Calculated properties

According to DFT-PBEsol, delafossite CuRhO2 (R-3m) has a CBM effective mass of 0.52 m₀.
At the DFT-PBEsol level, ordered ZnS0.6Se0.4 (R3m) shows a CBM effective mass of 0.14 m₀.